{"formula": "anhydrite (CaSO4)", "sg": "Cmcm", "case": "-2.4% biaxial strain in the (001) plane, other dimensions held", "xc": "DFT-PBEsol", "static dielectric constant": 6.5, "expt.": "unstrained CaSO4 (anhydrite, Cmcm): static permittivity 6.09"}
{"formula": "γ-CuBr", "sg": "F-43m", "case": "+2% uniaxial strain along [111]", "xc": "DFT (r2SCAN)", "energy relative to the unstrained cell [meV/atom]": 1.150, "uniaxial stress, positive in tension [GPa]": 0.871}